crystal & symmetry & case & method & result \\
\hline
defect chalcopyrite CdAl2S4 & I-4 & Si substituting for Al (site 1 of 2), 10% Si & DFT-PBEsol & cell parameter a 5.647 Å; cell length c 9.838 Å; average distance from the dopant site to its 4 nearest neighbors 2.148 Å; volumetric strain based on volume per atom 1.390 % \\
NiSi2 & Fm-3m & Fe substituting for Ni, 1 in 8 & DFT-PBEsol & cell parameter a 5.362 Å; average distance from the dopant site to its 8 nearest neighbors 2.279 Å; volumetric strain based on volume per atom -1.561 % \\
Ga2AlPAs2 & Cm & - & DFT-r2SCAN & cell parameter a 13.12 Å; b lattice parameter 3.959 Å; cell length c 5.597 Å; crystal density 4.383 g/cc; mean nearest-neighbour distance 2.395 Å; angle between the a and c axes of the conventional cell 115.2 degrees \\
Ir3Pt & Pmmn & substitutional Au on the Pt site (Au_Pt), Au doping level: 25% & DFT-PBEsol & cell parameter a 2.738 Å; b lattice parameter 3.848 Å; cell length c 10.95 Å; average distance from the dopant site to its 12 nearest neighbors 2.755 Å; volumetric strain based on volume per atom 0.746 % \\
GaAl2Sb3 & P3m1 & - & DFT-r2SCAN & cell parameter a 4.364 Å; cell length c 10.67 Å \\
zincblende CdSe & F-43m & substitutional S on the Se site (S_Se), sublattice concentration 1/16 & DFT-PBEsol & cell parameter a 6.074 Å; average distance from the dopant site to its 4 nearest neighbors 2.542 Å; volumetric strain based on volume per atom -0.806 % \\
LiCuBr2 & Pmn21 & substitutional Cd on the Cu site (Cd_Cu), Cd doping level: 12.5% & DFT-PBEsol & cell parameter a 4.078 Å; b lattice parameter 6.969 Å; cell length c 6.697 Å; average distance from the dopant site to its 4 nearest neighbors 2.858 Å; volumetric strain based on volume per atom 4.003 % \\
NbMoS2Se2 & P-6m2 & substitutional Bi on the Mo site (Bi_Mo), sublattice concentration 1/4 & PBE+D3(BJ) & cell parameter a 3.373 Å; cell length c 12.12 Å; average distance from the dopant site to its 6 nearest neighbors 2.783 Å; volumetric strain based on volume per atom 4.375 % \\